Simulation summary

HZO (Pmmn, no. 59), biaxial ε_∥ = +1.5%, (001) plane
functional: r2SCAN meta-GGA
CBM effective mass: 0.95 m0

rock-salt lithium chloride, biaxial ε_∥ = +2%, (001) plane
functional: DFT (PBEsol)
strain energy per atom: 2.612 meV atom⁻¹
average in-plane stress (σ_xx + σ_yy)/2 (tensile > 0): 1.225 GPa

Mg₂RbCsI₆ (P6̄m2, no. 187)
functional: DFT (PBE)
crystal density: 3.977 g/cm³
nearest-neighbor distance averaged over all atoms: 3.187 Å
length of lattice vector a: 8.348 Å
lattice parameter c: 7.115 Å
average of the 2 shortest interatomic distances from the I site: 2.940 Å

Cs2Tl2Br3Cl3 (Fmm2), -1.6% uniaxial strain along [010]
functional: DFT (PBEsol)
calculated lowest direct band-gap energy E_dir: 1.039 eV

MgGeSb₂ (R3m, no. 160)
functional: DFT (PBEsol)
atomic volume: 31.5 Å³/atom

Ge5Si3 (P3m1), +3% biaxial strain in the (0001) plane
functional: DFT (PBE)
relative change in the (0001) interplanar spacing: -0.946 %

GeSn (Fm3̄m, no. 225)
functional: GFN1-xTB (tight binding)
Voigt–Reuss–Hill shear modulus: 23.66 GPa
E_Hill: 65.55 GPa
elastic tensor component C11: 239.8 GPa
elastic tensor component C12: 23.23 GPa
elastic tensor component C44: 1.78 GPa
VRH Poisson's ratio: 0.386

SiSn (P63mc)
functional: r2SCAN meta-GGA
crystal density: 4.484 g/cm³
nearest-neighbor distance averaged over all atoms: 2.600 Å
length of lattice vector a: 4.238 Å
lattice parameter c: 6.990 Å
minimum Sn–neighbor distance d_min: 2.600 Å